Calculated properties

amorphous InGaZnO_x (In/Ga/Zn molar ratio 1/1/4), Zn atom (bonded to 4 O; 3.64 Å from the defect) (the higher in coupling of 2 such) at interstitial H (charge -1; as a hydroxyl; nearest metals Ga at 2.4 Å, Ga at 2.6 Å, Ga at 2.6 Å, Zn at 2.7 Å and Zn at 2.8 Å); LAK on r²SCAN geometries (remark: such values missed their lab check; a learned potential made the glass; it may ionize in a larger cell; metals trap two of the electrons, and in HSE06 such forms are almost never as stable as charge +1; includes a lasting rearrangement of the glass; the sign means little, as η is near 1); quadrupole coupling C_Q of ⁶⁷Zn 27.1 MHz
a-In-Zn-O (cation ratio In:Zn = 1:2), O atom (bonded to 2 In and 2 Zn; 3.60 Å from the defect) at interstitial H (charge +1; as a hydroxyl; nearest metals Zn at 2.5 Å, Zn at 2.6 Å, Zn at 2.6 Å, Zn at 2.7 Å and Zn at 2.9 Å); r2SCAN (remark: not checked against measurements; a learned potential made the glass; without the cell's charged background, about 0.2 eV higher per unit of positive charge; with the core hole its sign may differ); initial-state O 1s binding-energy shift (relative to its element's mean in the defect-free film) 0.33 eV; initial-state O 1s binding-energy shift (relative to the same atom without the defect) 0.11 eV
praseodymium-doped tetragonal ZrO2 (space group P42/nmc) with Pr on 12.5% of its cation sites and compensating vacancies on 3.12% of its O sites, fully relaxed Zr28Pr4O62 supercell, one special quasi-random structure; HSE06 (remark: not checked against measurements; 4f levels left out); calculated band gap (counting any defect levels) 5.5 eV
CrF3(01-12), fivefold site, reaction Cr* + 3 F* + 2 Hacac(g) → Cr vacancy + CrF(acac)2(g) + 2 HF(g) at a top Cr atom (originally bonded to 5 F), 1.27 nm² supercell; r²SCAN+rVV10 (remark: this method missed its lab check on which materials etch; includes a rearrangement of the surface); overall reaction energy per atom removed 4.59 eV
the gas-phase ligand exchange SiH(CH3)2(N(CH3)2) + BH3 → SiH2(CH3)(N(CH3)2) + BH2CH3; ωB97M-V//ωB97X-D3(BJ) (remark: not checked against measurements); activation enthalpy at 298 K (from separated reactants, singlet path) 32.4 kJ/mol
Ni (Fm-3m, #225), Ge–vacancy pair, most stable configuration on the diffusion path; PBEsol (remark: the same calculation in RPBE missed its lab check); relaxation volume -1.6 Å³
amorphous SiO2 with 4.1 OH per nm², band of the Si-O stretch of OH bonded to Hf and Si (one mode per cell) at the reacting site before the step O-H* + O-Hf(OMe)3* → (O)2Hf(OMe)2* + MeOH (earlier: Hf(OMe)4 monomer binds at O-H and loses OMe as MeOH), 1.5 nm² cell; r²SCAN+rVV10 (remark: such values missed their lab check in r2SCAN+rVV10; one small patch, and a learned potential made the glass); harmonic wavenumber 865 cm-1; harmonic wavenumber with D in place of H 863 cm-1
HfB2 (P6/mmm, #191), vacancy-assisted Ta migration, on the Hf sublattice, in a pair with one Hf vacancy; RPBE on r²SCAN geometries (remark: the same calculation in r2SCAN missed its lab check; may not be converged with the cell's size); activation energy of diffusion at a fixed vacancy concentration 6.69 eV
short-circuited TaC(111)/Ga0.67Sc0.33N(0001)/TaC(111) capacitor with a wurtzite film and Ta-terminated electrodes, TaC in the rock-salt structure constrained to the film's in-plane cell, ordered alloy 8 cationic layers thick with minority cations along zigzag chains, one domain, sharp interfaces, polarization directed away from the electrode next to the first layer; r²SCAN+rVV10 (remark: not checked against measurements); density of states at the Fermi level in cation plane 1 0.094 per eV per cation; density of states at the Fermi level in cation plane 2 0.0079 per eV per cation; density of states at the Fermi level in cation plane 3 0.0011 per eV per cation; density of states at the Fermi level in cation plane 4 0.00024 per eV per cation; density of states at the Fermi level in cation plane 5 0.00048 per eV per cation; density of states at the Fermi level in cation plane 6 0.0029 per eV per cation
α-Al2O3 (R-3c), Cl on O's site next to Hf on Al's site, in its lowest form at each charge; HSE06 (remark: the pair may not be bound; not checked against measurements); change in formation energy at a hydrostatic volume change of -1.5% (charge +2, Fermi level at the valence band top) 517 meV; change in formation energy at a hydrostatic volume change of +1.5% (charge +2, Fermi level at the valence band top) -505 meV; change in formation energy at -2% biaxial strain in the (001) plane (charge +2, Fermi level at the valence band top) 1306 meV; change in formation energy at +2% biaxial strain in the (001) plane (charge +2, Fermi level at the valence band top) -819 meV; change in formation energy at -1% strain under uniaxial stress along [100] in the most favourable orientation (charge +2, Fermi level at the valence band top) 204 meV; change in formation energy at +1% strain under uniaxial stress along [100] in the most favourable orientation (charge +2, Fermi level at the valence band top) -182 meV
gaseous MnCp(CO)(SMe2), name: carbonyl(cyclopentadienyl)(dimethyl sulfide)manganese; ωB97M-V//ωB97X-D3(BJ); electronic energy of the quintet relative to the triplet 0.29 eV
amorphous InGaZnO_x (In/Ga/Zn molar ratio 5/1/6), Ga atom (with a share of the trapped electrons; neighbours O at 1.84, 1.86 and 1.94 Å; nearest metal Zn at 2.65 Å; 1.41 Å from the defect) at an O vacancy (charge 0; the missing O was bonded to 1 In, 1 Ga and 2 Zn; nearest metals Ga at 1.4 Å, Zn at 1.6 Å, Zn at 1.7 Å, In at 2.7 Å and Zn at 3.3 Å); HSE06 ΔSCF on r²SCAN geometries (remark: not checked against measurements; a learned potential made the glass); core-level Ga 2p binding-energy shift (relative to its element's mean in the defect-free film) 0.03 eV
bare Mo(110), C atom (in C2H6NSi; bonded to 3 H and N; one of 2 alike) of reacted SiH3(NMe2) (split into C2H6NSi (on Mo) and 3 × H (on Mo)), coverage 0.89 per nm²; RPBE ΔSCF on r²SCAN+rVV10 geometries (remark: not checked against measurements; other products may be lower; the hole is probably overscreened in this small cell; a charge-transfer final state, so the main line may lie higher); core-level C 1s binding-energy shift (relative to C bonded to 3 H and N in gaseous SiH3(NMe2), after adding the adsorbate-free surface's work function) -1.21 eV
layered hexagonal (held flat) GaN with Ca on 16.7% of the cation sites and Si on 16.7% of the cation sites, clamped to the wurtzite phase's (0001) plane at +2% biaxial strain, one quasi-random Ga32Ca8Si8N48 cell; LDA (remark: not checked against measurements); energy relative to the wurtzite film 406.3 meV per formula unit
gas-phase dissociative ionization e⁻ + Ga(NH2)(NHtBu)2 → Ga(NH2)(NHtBu)⁺ + NHtBu + 2 e⁻; B2GP-PLYP-D3(BJ)//ωB97X-D3(BJ) (remark: not checked against measurements); thermochemical threshold energy at 0 K 9.71 eV
gaseous Ta(NEt)Br3, name: tribromo(ethylimido)tantalum; binary-encounter-Bethe (BEB) theory on G0W0 levels//ωB97X-D3(BJ) (remark: not checked against measurements); electron-impact ionization rate coefficient (Maxwellian electrons, kT = 2 eV) 7.1e-16 m³/s; electron-impact ionization rate coefficient (Maxwellian electrons, kT = 3 eV) 6e-15 m³/s; electron-impact ionization rate coefficient (Maxwellian electrons, kT = 5 eV) 3.9e-14 m³/s; electron-impact ionization rate coefficient (Maxwellian electrons, kT = 10 eV) 1.9e-13 m³/s
a-Ga-Zn-O (cation ratio Ga:Zn = 2:1), Ga atom (neighbours O at 1.85, 1.94, 1.95, 1.96 and 1.98 Å; nearest metal Ga at 3.09 Å; 4.43 Å from the defect) at an O vacancy (charge +1; the missing O was bonded to 2 Ga and 1 Zn; nearest metals Ga at 1.7 Å, Zn at 2.3 Å, Ga at 3.1 Å, Ga at 3.3 Å and Ga at 3.4 Å); LAK on r²SCAN geometries (remark: a learned potential made the glass; it may ionize in a larger cell; this form is never the stable one in HSE06); net s spin on the atom (in its PAW sphere) 0.002 electrons; net p spin on the atom (in its PAW sphere) 0.000 electrons; net d spin on the atom (in its PAW sphere) 0.000 electrons
B4 ZnO, defect pair of an Ag atom occupying a Zn lattice site and a Ga atom occupying a Zn lattice site, lowest-energy configuration for each charge state; DD-r²SCAN (remark: not checked against measurements); relaxation volume (charge +1, Fermi level at the valence band top) 6.9 Å³; relaxation volume (charge +1, Fermi level at the conduction band bottom) 9.4 Å³; slope of the formation energy with tensile biaxial strain in the (001) plane (charge +1, Fermi level at the valence band top) -142 meV/%; slope of the formation energy with tensile strain under uniaxial stress along [100] (charge +1, Fermi level at the valence band top, minimum over orientations) -66 meV/%; slope of the formation energy with tensile strain under uniaxial stress along [100] (charge +1, Fermi level at the valence band top, maximum over orientations) -21 meV/%
bare (110)-oriented W, band of the scissor of CH2 bonded to C and S (one mode per cell) at the reacting site after the step EtSH → SEt* + H* (EtSH dissociates at a bond to H), 1.1 nm² surface cell; r²SCAN+rVV10 (remark: not checked against measurements; the product may have lower forms); infrared intensity (per cell, field normal to the surface) 0.7 km/mol
amorphous Ta3N5, reaction Ta-N + H2S → Ta-SH + H-N of one molecule with one Ta-N bond, lowest found in a search over such bonds; rev-vdW-DF2 on r²SCAN+rVV10 geometries (remark: barely checked against measurements; a learned potential made the glass; probably about 0.2 eV too low, to judge by coupled cluster on molecules; the search is unsure in glasses with a metal; the molecule may have easier ways to react; the attacked bond doesn't fully break); transition-state energy (relative to the free gas and the empty glass) 1.78 eV
amorphous SiO_x network with stoichiometry x = 1.5 (represented by Si44O66), one HF molecule, guest in the most stable position of one cell, its centre 2.68 Å from the nearest atom of the empty glass, nearest guest–host pair H–O at 1.73 Å; r²SCAN on r²SCAN+rVV10 geometries (remark: not checked against measurements; the glass is a bond-switching model); solution energy (from the free gas, negative if bound) -0.43 eV
C (Fd-3m), Hf on C's site, charge -1, spin 1/2, about D2d symmetry, nucleus: C with 4 C at 1.54 to 1.55 Å, 4.37 Å from the atom with the most spin, mean of 8 alike; PBEsol on HSE06 geometries; isotropic ¹³C hyperfine coupling a 8.13 MHz; axial ¹³C hyperfine coupling b (A∥ = a + 2b) 0.46 MHz; net spin on the atom (in its Voronoi cell) 0.005 electrons
ZrO2:Ca,W (3.12 and 3.12 cat%, respectively) in the monoclinic P21/c phase, fully relaxed Zr30CaWO64 supercell, one special quasi-random structure; r2SCAN (remark: not checked against measurements); shortest edge of the pseudocubic cell 5.157 Å; middle edge of the pseudocubic cell 5.226 Å; longest edge of the pseudocubic cell 5.329 Å
amorphous InGaZnO_x (In/Ga/Zn molar ratio 3/2/1), H atom (neighbours Ga at 1.63 Å (which has 4 O), In at 1.96 Å (5 O); nearest O at 2.53 and 2.58 Å) at an O vacancy holding one H (charge +1; as H on metal; the missing O was bonded to 1 In, 2 Ga and 1 Zn; nearest metals Ga at 1.8 Å, In at 2.0 Å, Ga at 2.6 Å, Zn at 3.1 Å and Ga at 3.2 Å); HSE06 on r²SCAN geometries (remark: such values missed their lab check, which had only other elements; a learned potential made the glass); quadrupole coupling C_Q of ²H 0.070 MHz; field-gradient asymmetry η 0.28